alpha-aluminum oxide (space group R-3c, No. 167), Al-site Mg, charge +1, spin 1, about C1 symmetry, nucleus: Al with 6 O at 1.83 to 1.99 Å, 6.31 Å from the atom with the most spin by r²SCAN on HSE06 geometries (remark: the isotropic part lacks core polarization) -> isotropic ²⁷Al hyperfine coupling a -9.78 MHz, axial ²⁷Al hyperfine coupling b (A∥ = a + 2b) 0.27 MHz
aluminum nitride, complex of Al-site B and the Al vacancy, charge -2, spin 1/2, about C1 symmetry, nucleus: Al with 4 N at 1.87 to 1.92 Å, 4.29 Å from the atom with the most spin by HSE (remark: the isotropic part lacks core polarization) -> isotropic ²⁷Al hyperfine coupling a 15.3 MHz, axial ²⁷Al hyperfine coupling b (A∥ = a + 2b) 2.52 MHz